amorphous InGaZnO4, O atom (bonded to 1 In, 1 Ga and 1 Zn; 2.77 Å from the defect) at an O vacancy (charge +2; the missing O was bonded to 2 In and 1 Ga; nearest metals Ga at 2.4 Å, In at 2.5 Å, In at 2.5 Å, Ga at 3.0 Å and Zn at 3.1 Å) / r²SCAN (remark: such values missed their lab check; a learned potential made the glass) / C_Q(¹⁷O) -3.90 MHz / η (EFG) 0.85